First-principles data

At the r2SCAN level, the Ag_Cu substitution at the CSL Σ5 (310)[001] symmetric tilt boundary in θ CuAl2 (in the boundary plane on an Cu site, 1 solute per 0.91 nm²) (remark: not checked against measurements) shows a segregation energy from a substitutional site in bulk CuAl2 (negative if bound) of -0.09 eV.